SiH2(NHtBu)2 adsorbed on Si(100)-(2×1), with one NH2 and one H on each dimer, and every NH2 on the same side of the row, intact molecule, surface coverage 0.42 nm^-2 by r2SCAN+rVV10 => shortest hydrogen bond (N-H···N, from the adsorbate's H to the acceptor) 2.09 Å, largest change in N-H bond length on adsorption 0.010 Å
CO2 adsorbed on Ge(100)-(2×1), with one OH and one H on each dimer, and every OH on the same side of the row, coverage 0.78 per nm², intact by r2SCAN+rVV10 => shortest hydrogen bond (O-H···O, from the surface's H to the acceptor) 2.08 Å, largest change in C-O bond length on adsorption 0.006 Å
N2O adsorbed on OH/H2O-terminated GaN(0001), 3 OH and 1 H2O per 4 top Ga atoms, intact molecule, surface coverage 0.95 nm^-2 by r2SCAN+rVV10 (remark: the slab has an unscreened polarization field; the surface is metastable, as it has a lower form) => shortest hydrogen bond (O-H···N, from the surface's H to the acceptor) 2.19 Å, largest change in N-O bond length on adsorption -0.004 Å, largest change in N-N bond length on adsorption -0.001 Å
SiH2(NEt2)2 adsorbed on Si0.5Ge0.5(100), with OH on each dimer's Si and H on its Ge, on alternate sides of the row, intact molecule, surface coverage 0.41 nm^-2 by r2SCAN+rVV10 (remark: one random arrangement of the alloy) => shortest hydrogen bond (O-H···N, from the surface's H to the acceptor) 1.75 Å, largest change in Si-N bond length on adsorption 0.034 Å, largest change in C-N bond length on adsorption 0.022 Å, largest change in Si-H bond length on adsorption 0.011 Å
HCOOH on an isolated h-BN monolayer (no support), intact molecule, surface coverage 0.74 nm^-2 by r2SCAN+rVV10 => shortest hydrogen bond (O-H···N, from the adsorbate's H to the acceptor) 2.09 Å, largest change in O-H bond length on adsorption 0.010 Å, largest change in C-O bond length on adsorption -0.007 Å, largest change in C-H bond length on adsorption 0.001 Å
SiMe3(NMe2) adsorbed on α-cristobalite SiO2(101) with 4.9 NH2 per nm², intact molecule, surface coverage 0.61 nm^-2 by r2SCAN+rVV10 (remark: the surface is metastable, as it has a lower form) => shortest hydrogen bond (N-H···N, from the surface's H to the acceptor) 2.04 Å